Task: estimate the DFT (r2SCAN) result for Ba2IrO4 (I4/mmm, #139) (ε_biax = -1% in the (001) plane).
Answer: average volume per atom 15.1 Å³ per atom